Computed values

SiC (P63mc), As on Si's site at the Si core of the basal 90° Shockley partial, 4H polytype, Burgers vector 1/3⟨1-100⟩, line along ⟨11-20⟩, glide plane (0001), core structure: glide set, with the double-period reconstruction, one defect per 12.3 Å of line; r²SCAN (remark: not checked against measurements); transition level above the bulk valence band (+1/0, at the core) 2.24 eV
gallium phosphide (No. 216), V_Ga at the P core of the Lomer edge dislocation, Burgers vector 1/2⟨110⟩, line along ⟨110⟩, glide plane (001), core structure: 5/7 ring, one defect per 15.4 Å of line; r²SCAN (remark: not checked against measurements; includes the potential of a charged line, which depends on the cell; the crystal between the cell's cores is strongly sheared); transition level above the bulk valence band (-1/-3, at the core) 0.90 eV
GaAs (F-43m), O on As's site at the As core of the Lomer edge dislocation, Burgers vector 1/2⟨110⟩, line along ⟨110⟩, glide plane (001), core structure: 5/7 ring, one defect per 16.0 Å of line; HSE06 on r2SCAN geometries (remark: not checked against measurements; includes the potential of a charged line, which depends on the cell; the crystal between the cell's cores is strongly sheared); transition level above the bulk valence band (+1/-1, at the core) 0.66 eV
silicon (No. 227), Si interstitial at the perfect screw (0°) dislocation, Burgers vector 1/2⟨110⟩, line along ⟨110⟩, core structure: glide set, reconstructed with a double period, one defect per 15.4 Å of line; r²SCAN (remark: not checked against measurements); transition level above the bulk valence band (0/-1, at the core) 0.52 eV; transition level above the bulk valence band (+2/+1, in the bulk) 0.42 eV; transition level above the bulk valence band (+1/0, in the bulk) 0.47 eV